DFT results

formula & symmetry & functional & calculated band gap [eV] \\
\hline
triclinic Rb2K4AuO & P1 & r2SCAN & 0.0 \\
tetragonal Ba2CuOsO6 & I4/mmm & r2SCAN+U & 0.0 \\
tetragonal Mn2CoAl & P4mm & r2SCAN & 0.0 \\
Tl3BiSc2Se6 & C2/m & HSE06 & 0.8 \\
rhombohedral KRhTe2 & R-3m & HSE06 & 1.0 \\
HfRuZn4 & F-43m & r2SCAN & 0.5 \\
BaAu6Ge & R-3m & HSE06 & 0.0 \\
Cr2Pt5Al & Pbam & r2SCAN & 0.0 \\